- O vacancy near the interface of SiO$_{2}$ on both polar faces of 4H-SiC, 5.2 Å into the amorphous SiO2 from interface 1, the Si face, (0001), of 4H-SiC against SiO2, total charge 0, reaction: Si-Si + HF → Si-F + H-Si: HISS (remark: one path at one site in one model; not checked against measurements) energy of the initial state relative to the neutral site alone and HF in the gas -0.11 eV, energy of the transition state relative to the neutral site alone and HF in the gas 1.52 eV, energy of the final state relative to the neutral site alone and HF in the gas -2.75 eV
- ordinary Zn-O bond in the near-interface region of a-SiO$_{2}$ on a-InGaZnO$_{4}$, model 2, 0.1 Å into the amorphous SiO2 from interface 1, total charge 0, reaction: Zn-O + HF → Zn-F + H-O: r2SCAN meta-GGA (remark: one path at one site in one model; may include a change elsewhere in the stack; not checked against measurements) energy of the initial state relative to the neutral site alone and HF in the gas -0.02 eV, energy of the transition state relative to the neutral site alone and HF in the gas 0.44 eV, energy of the final state relative to the neutral site alone and HF in the gas -0.53 eV
- a regular Si-Si bond near the interface of SiO2 on Si(001), 0.2 Å into the amorphous SiO2 from interface 2, total charge 0, reaction: Si-Si + HF → Si-F + H-Si: HSE06 hybrid DFT (remark: one path at one site in one model; not checked against measurements) energy of the initial state relative to the neutral site alone and HF in the gas 1.20 eV, energy of the final state relative to the neutral site alone and HF in the gas 0.05 eV